## amorphous Si3N4 with 4.3 NH2 and 4.3 NH per nm², tetrakis(ethylmethylamido)hafnium adsorbed, 2.33 nm² cell
transition-state theory on optB88-vdW//r²SCAN+rVV10 results
remark: not checked against measurements; one patch of a glass that a learned potential made; the slab has a lower form
Arrhenius activation energy for molecular desorption (250 °C): 1.25 eV
log10 of the molecular desorption rate constant in s⁻¹ at 150 °C: 6.4
log10 of the molecular desorption rate constant in s⁻¹ at 250 °C: 9.3
log10 of the molecular desorption rate constant in s⁻¹ at 350 °C: 11.2
log10 of the molecular desorption rate constant in s⁻¹ at 450 °C: 12.6

## amorphous SiO2 with 4.1 OH per nm², MoO2Cl2 adsorbed on a full inhibitor layer of butyltrihydroxysilane (bound by Si(nBu)(OH)3 + H* → SiC4H11O2* + H2O; 2.8 per nm²), less one molecule per cell,, 1.45 nm² cell
transition-state theory on ωB97M-V//r²SCAN+rVV10 results
remark: not checked against measurements; one patch of a glass that a learned potential made; the slab has a lower form; with estimated vibrations
Arrhenius activation energy for molecular desorption (400 °C): 1.07 eV
log10 of the molecular desorption rate constant in s⁻¹ at 250 °C: 8.2
log10 of the molecular desorption rate constant in s⁻¹ at 400 °C: 10.5
log10 of the molecular desorption rate constant in s⁻¹ at 550 °C: 11.9

## amorphous Al2O3 with 7.2 OH/nm², bis(ethylcyclopentadienyl)ruthenium adsorbed on a full inhibitor layer of bis(dimethylamino)dimethylsilane (bound by SiMe2(NMe2)2 + H* → SiC4H12N* + C2H7N; 1.8 per nm²), A = 1.11 nm² per cell
transition-state theory on rev-vdW-DF2//r²SCAN+rVV10 results
remark: not checked against measurements; one patch of a glass that a learned potential made; the slab has a lower form; with estimated vibrations
Arrhenius activation energy for molecular desorption (250 °C): 0.54 eV
log10 of the molecular desorption rate constant in s⁻¹ at 150 °C: 11.8
log10 of the molecular desorption rate constant in s⁻¹ at 250 °C: 13.0

## model native oxide of Cu: Cu2O(100), bridging OH coverage 5.6 per nm², MoCl5 adsorbed on a full inhibitor layer of butylphosphonic acid (bound by BuPO3H2 + OH* → PC4H10O3* + H2O; 5.6 per nm²), A = 1.43 nm² per cell
transition-state theory on rev-vdW-DF2//r²SCAN+rVV10 results
remark: not checked against measurements; the adsorbed precursor is ionized, so this holds only at about one per cell; with estimated vibrations
Arrhenius activation energy for molecular desorption (400 °C): 0.50 eV
log10 of the molecular desorption rate constant in s⁻¹ at 250 °C: 11.7
log10 of the molecular desorption rate constant in s⁻¹ at 400 °C: 12.8